| Crystal | Space group | Case | Theory | Remark | Result |
|---|---|---|---|---|---|
| K5AuAs2 | P63/mmc | Se substituting for As, 1 in 8 | GGA-PBEsol | doubtful | total spin magnetic moment of the cell 0.280 μB; largest local magnetic moment (spin contribution) 0.006 μB |
| CoF$_{2}$ | P4$_{2}$/mnm | neutral vacancy on the F sublattice, 24-atom host supercell, F-rich regime | GGA-PBEsol | - | formation enthalpy 4.41 eV |
| AuIn | P4/mmm | (110) surface, 13.0 Å film | WC | doubtful | near-Fermi-level density of states (DOS, window half-width ≈ 0.2 eV) 0.305 states/eV per atom |
| ZnCd3Te2Se2 | Cmm2 | - | PET-OMat-S (machine-learned potential) | - | atomic volume 31.3 Å3/atom |